DFT-r2SCAN run on monoclinic hafnium oxide (No. 14), carbon–silicon complex (C_O–Si_Hf), charge +2, at a 3-fold site of O, C1 symmetry finished: average distance between the defect C atom and 2 neighboring O atoms = 1.457 Å, average distance between the defect Si atom and 2 neighboring O atoms = 1.748 Å, total spin magnetic moment = 0 μ_B
PBEsol at r2SCAN's lattice run on alpha-quartz silica, carbon–carbon complex (C_O–C_Si), charge +2, C1 symmetry finished: ⟨d(C–O)⟩ over 2 O neighbors of one of the defect's two C atoms = 1.262 Å, minimum C-O bond distance at the defect site = 1.257 Å
DFT-r2SCAN run on α-alumina (No. 167), carbon–calcium complex (C_Al–Ca_Al), charge 0, C1 symmetry finished: average distance between the defect C atom and 2 neighboring O atoms = 1.268 Å, total spin magnetic moment = 0 μ_B